- an N vacancy near the interface of Al2O3 on Al0.25Ga0.75N(0001), 1.5 Å into the Al0.25Ga0.75N from interface 1, the Ga face, (0001), of Al0.25Ga0.75N against Al2O3, at a site bonded to 1 Al + 3 Ga: HSE (remark: one site in one model; the defect moves or rebonds away from this site) integrated spin density in charge state +3 0.00 μ_B, d(Ga–Ga), shortest across the vacancy in the +3 charge state 2.93 angstrom
- near-interface O dangling-bond defect (O bonded to two Hf) with additional H in a-HfO2/monolayer WSe2, d_int = 1.6 Å (in a-HfO2, from interface #1): HSE06+D3(BJ) (remark: one site in one model) integrated spin density in charge state 0 0.00 μ_B
- substitutional defect Ru_Mo in an unsupported 2H-MoTe2 sheet one monolayer thick: HSE (remark: such sites, shapes and spins missed their lab check) total spin moment, charge state 0 0.0 μ_B, shortest Ru–Te interatomic distance at charge 0 2.57 angstrom, Bader partial charge on the Ru atom, cell charge 0 -0.18 e, shortest Ru–Te interatomic distance at charge -1 2.58 angstrom, Bader partial charge on the Ru atom, cell charge -1 -0.16 e
- Ga dangling bond (backed by two As and one O) with added H near the interface of Al2O3 on cation-terminated In0.5Ga0.5As(001), 0.4 Å inside In0.5Ga0.5As from interface 1, the cation-terminated top In0.5Ga0.5As (001) surface capped by Al2O3: HSE (remark: one site in one model) integrated spin density in charge state 0 0.00 μ_B
- interstitial H near the interface of amorphous Al2O3 on amorphous InGa3Zn2O8, 2.6 Å into the amorphous Al2O3 from interface 1, bonded to 1 O at charge +1, bonded to 1 Al at charge -1: HSE (remark: one site in one model) integrated spin density in charge state +1 0.00 μ_B, closest-neighbor bond length of the H atom, to O, charge state +1 0.962 angstrom, IAO partial charge on H (charge state +1) 0.39 e
- regular Si-Si bond with added F near the interface of Si4O5N2 on Si(001), 1.0 Å on the silicon side of interface no. 1: HSE (remark: one site in one model; the defect moves or rebonds away from this site) integrated spin density in charge state -1 0.00 μ_B, closest-neighbor bond length of the F atom, to Si, charge state -1 1.698 angstrom, IAO partial charge on F (charge state -1) -0.61 e
- an O vacancy with added 2 H near the interface of amorphous Al2O3 on amorphous InGaZn4O7, 0.4 Å into the amorphous Al2O3 from interface 2: HSE (remark: one site in one model) integrated spin density in charge state +2 0.00 μ_B
- near-interface H interstitial in Si3N4/Si(001), d = 0.2 Å into Si from interface 2, N-bonded (1) for q = +1, Si-bonded (1) for q = -1: HSE (remark: one site in one model) integrated spin density in charge state 0 1 μ_B, closest-neighbor bond length of the H atom, to Si, charge state 0 1.479 angstrom, IAO partial charge on H (charge state 0) -0.15 e, Hirshfeld spin moment of the N atom carrying the most spin, charge state 0 0.48 μ_B
- O vacancy with 2 added F atoms near the amorphous HfO2/amorphous InGa3Zn2O8 interface, d_int = 1.4 Å (in a-InGa3Zn2O8, from interface #1): HSE (remark: one site in one model) integrated spin density in charge state 0 0.00 μ_B
- interstitial O atom in the vicinity of the a-Al2O3/a-InGaZnO4 interface, 2.3 Å into the amorphous Al2O3 from interface 1, bonded to 1 Al + 1 In + 1 O at charge +1, bonded to 2 Al + 1 In at charge -2: HSE (remark: one site in one model) integrated spin density in charge state 0 0.00 μ_B, distance from the O atom to its nearest bonded neighbour, O, charge state 0 1.489 angstrom, IAO partial charge on O (charge state 0) -0.45 e
- Sn on Ga's site with added H near the interface of amorphous SiO2 on amorphous InGaZnO4 (model 2), 6.3 Å into the amorphous InGaZnO4 from interface 1: HSE (remark: one site in one model) integrated spin density in charge state +2 0.00 μ_B
- O adatom on freestanding monolayer 2H-MoS2 under 4% biaxial tensile strain: HSE (remark: such sites, shapes and spins missed their lab check) total spin moment, charge state 0 0.0 μ_B, shortest O–S interatomic distance at charge 0 1.46 angstrom, vertical distance of O above the outermost atomic plane, charge 0 1.36 angstrom, Bader partial charge on the O atom, cell charge 0 -1.25 e
- isolated Zn atom dissolved in a-SiOₓ of composition x = 1.75, in the +2 charge state, mean over the most stable site of each cell: r²SCAN (remark: the glass is a bond-switching model) total spin magnetic moment 0 μ_B
- an O vacancy with 2 La in place of 2 Hf beside it near the interface of amorphous HfO2 on amorphous In2O3, 2.0 Å into the amorphous HfO2 from interface 1: HSE (remark: one site in one model) integrated spin density in charge state 0 0.00 μ_B
- a Si vacancy near the interface of SiO2 on 4H-SiC(11-20), 3.8 Å into the 4H-SiC from interface 2, at a site bonded to 4 C: HSE (remark: one site in one model; the defect moves or rebonds away from this site) integrated spin density in charge state 0 2 μ_B, d(C–C), shortest across the vacancy in the 0 charge state 1.56 angstrom, Hirshfeld spin moment of the C atom carrying the most spin, charge state 0 0.49 μ_B
- an O vacancy near the interface of SiO2 on Si(111), 2.5 Å into the amorphous SiO2 from interface 2, at a site bonded to 2 Si: HSE (remark: one site in one model) integrated spin density in charge state 0 0.00 μ_B, d(Si–Si), shortest across the vacancy in the 0 charge state 2.34 angstrom
- one H2 molecule on free-standing graphene with a divacancy, dissociated and chemisorbed: r²SCAN+rVV10 (remark: bonds of the sheet break open; one such state, which may not be the lowest) net magnetic moment 0.00 μ_B
- an O vacancy with added H near the interface of amorphous HfO2 on amorphous SiO2, 1.2 Å into the amorphous HfO2 from interface 1: HSE (remark: one site in one model; the passivant doesn't stay bonded at the defect) integrated spin density in charge state +3 0.00 μ_B, closest-neighbor bond length of the H atom, to O, charge state +3 0.967 angstrom, IAO partial charge on H (charge state +3) 0.40 e
- an O vacancy with added F near the interface of HfO2 on Si(001), 0.3 Å into the amorphous HfO2 from interface 1, the upper (001) face of Si against HfO2: HSE (remark: one site in one model) integrated spin density in charge state 0 1 μ_B, closest-neighbor bond length of the F atom, to Si, charge state 0 1.662 angstrom, IAO partial charge on F (charge state 0) -0.53 e, Hirshfeld spin moment of the Si atom carrying the most spin, charge state 0 0.46 μ_B
- an O vacancy near the interface of amorphous Al2O3 on amorphous SiO2, 5.4 Å into the amorphous Al2O3 from interface 2, at a site bonded to 2 Al: HSE (remark: one site in one model) integrated spin density in charge state +1 1 μ_B, d(Al–Al), shortest across the vacancy in the +1 charge state 2.99 angstrom, Hirshfeld spin moment of the Al atom carrying the most spin, charge state +1 0.42 μ_B
- Re on W's site in free-standing monolayer 2H-WTe2: HSE (remark: such sites, shapes and spins missed their lab check) total spin moment, charge state -1 0.0 μ_B, shortest Re–Te interatomic distance at charge -1 2.61 angstrom, Bader partial charge on the Re atom, cell charge -1 0.13 e
- an N dangling bond (backed by two Si) with added H near the interface of SiO2 on Si3N4 (model 2), 2.7 Å into the amorphous Si3N4 from interface 2: HSE (remark: one site in one model) integrated spin density in charge state 0 0.00 μ_B
- Fe on W's site beside an adatom of H in free-standing monolayer 2H-WSe2: HSE (remark: the same atoms are lower as another defect; may be a broken-symmetry spin state; such sites, shapes and spins missed their lab check) total spin moment, charge state +1 0.0 μ_B
- substitutional Ti on the B site (Ti_B) in freestanding monolayer h-BN: HSE (remark: such sites, shapes and spins missed their lab check) total spin moment, charge state +1 0.0 μ_B, shortest Ti–N interatomic distance at charge +1 1.81 angstrom, Bader partial charge on the Ti atom, cell charge +1 2.02 e, total spin moment, charge state 0 1 μ_B, shortest Ti–N interatomic distance at charge 0 1.86 angstrom, Bader partial charge on the Ti atom, cell charge 0 1.67 e
- Cl_S–V_S complex with both defects in the same S plane of free-standing monolayer 2H-WS2: HSE (remark: such sites, shapes and spins missed their lab check) total spin moment, charge state -1 0.0 μ_B, shortest Cl–W interatomic distance at charge -1 2.50 angstrom, Bader partial charge on the Cl atom, cell charge -1 -0.58 e
- isolated C adatom on an unsupported 1T-SnS2 monolayer: HSE (remark: the same atoms are lower as another defect; such sites, shapes and spins missed their lab check) total spin moment, charge state +2 0.0 μ_B, shortest C–S interatomic distance at charge +2 1.71 angstrom, vertical distance of C above the outermost atomic plane, charge +2 0.55 angstrom, Bader partial charge on the C atom, cell charge +2 -0.55 e, total spin moment, charge state +1 1 μ_B, shortest C–S interatomic distance at charge +1 1.55 angstrom
- O_ad on free-standing puckered single-layer SnSe: HSE (remark: the same atoms are lower as another defect; such sites, shapes and spins missed their lab check) total spin moment, charge state -2 0.0 μ_B, shortest O–Sn interatomic distance at charge -2 1.99 angstrom, vertical distance of O above the outermost atomic plane, charge -2 1.19 angstrom, Bader partial charge on the O atom, cell charge -2 -1.30 e
- a Si vacancy near the interface of pseudomorphic Si0.75Ge0.25 on Si(001), 4.8 Å into the Si0.75Ge0.25 from interface 1, at a site bonded to 4 Si: HSE (remark: one site in one model) integrated spin density in charge state -2 0.00 μ_B, d(Si–Si), shortest across the vacancy in the -2 charge state 2.58 angstrom
- N vacancy near the Si3N4/Al0.25Ga0.75N interface, polar faces of Al0.25Ga0.75N, interface 2, Al0.25Ga0.75N (000-1) (N face)/amorphous Si3N4, d = 2.3 Å into the Si3N4, site bonded to 3 Si atoms: HSE (remark: one site in one model; the defect moves or rebonds away from this site) integrated spin density in charge state -3 0.00 μ_B, d(Si–Si), shortest across the vacancy in the -3 charge state 2.55 angstrom
- one Ne atom on free-standing monolayer 1H-MoS2 with O in place of one S of the upper face, saddle-point configuration for penetration: RPBE-D3(0) on r²SCAN+rVV10 geometries (remark: bonds of the sheet break open; new bonds form within the sheet) net magnetic moment 2 μ_B
- V_O + N near the interface of a-HfO2 on a-InGaZn4O7, d_int = 1.8 Å (in a-InGaZn4O7, from interface #1): HSE (remark: one site in one model; its depth differs with its charge) integrated spin density in charge state +1 0.00 μ_B, closest-neighbor bond length of the N atom, to O, charge state +1 1.487 angstrom, IAO partial charge on N (charge state +1) -0.74 e
- N dangling bond bonded to two Ga and one Al, close to the interface of SiO2 on polar Al0.25Ga0.75N faces, 1.1 Å deep in Al0.25Ga0.75N, interface 2, N-face (000-1) Al0.25Ga0.75N/SiO2: HSE (remark: one site in one model) integrated spin density in charge state 0 1 μ_B, closest-neighbor bond length of the N atom, to Al, charge state 0 1.877 angstrom, IAO partial charge on N (charge state 0) -0.62 e, Hirshfeld spin moment of the N atom carrying the most spin, charge state 0 0.75 μ_B